| Crystal | Symmetry | Method | Remark | Magnetization M [μB per atom] |
|---|---|---|---|---|
| rhombohedral Th2Co12Ni5 | R-3m | DFT (r2SCAN) | - | 1.15 |
| monoclinic Cr2O3 (chromium(III) oxide) | C2/c | r²SCAN+U | - | 0.00 |
| trigonal Li5TlS4 | P-3m1 | r²SCAN+rVV10 | - | 0.00 |
| trigonal Au3IrI6 | P312 | r²SCAN+D4 | - | 0.00 |
| hexagonal PaCuSi | P6_3/mmc | DFT (r2SCAN) | - | 0.00 |
| orthorhombic PdPt4Ga3 | Cmmm | DFT (PBE) | - | 0.00 |
| orthorhombic Bi2O2S (bismuth oxysulfide) | Pnnm | r²SCAN+rVV10 | - | 0.00 |
| rhombohedral CaMo6Se2S6 | R-3 | DFT (r2SCAN) | the magnetic order is undecided | 0.09 |
| monoclinic SiP2O7 (silicon pyrophosphate) | P2_1/c | DFT (r2SCAN) | - | 0.00 |
| RhSbAs | P21/c | DFT (r2SCAN) | - | 0.00 |
| claudetite (arsenic(III) oxide) | - | r²SCAN+rVV10 | - | 0.00 |
| monoclinic Na2GeWO6 | P2_1/c | DFT (r2SCAN) | - | 0.00 |
| tetragonal LuAsTe | P4/nmm | DFT (r2SCAN) | - | 0.00 |
| monoclinic Cs2MgTi5O12 | C2 | r²SCAN+rVV10 | - | 0.00 |
| tetragonal NaLiIn2Sn2 | P-4m2 | DFT (r2SCAN) | - | 0.00 |
| hexagonal V2IrN | P-6m2 | DFT (r2SCAN) | - | 0.00 |
| rhombohedral RbBiS2 | R-3m | r²SCAN+rVV10 | - | 0.00 |
| tetragonal LiNiCoF6 | P4_2nm | DFT (r2SCAN) | - | 0.00 |
| tetragonal LiVO2F2 | I4_1md | r²SCAN+rVV10 | - | 0.00 |
| orthorhombic RbGa3S5 | I2_12_12_1 | DFT (PBE) | - | 0.00 |
| hexagonal CsPtTl | P6_3/mmc | DFT (PBE) | - | 0.00 |
| D03 Fe3Ga | Fm-3m | DFT (PBE) | - | 1.54 |
| cubic Ba2NiIrO6 | Fm-3m | DFT (PBE) | - | 0.50 |
| orthorhombic Ca2CoFeO5 | Pmc2_1 | DFT (r2SCAN) | - | 0.00 |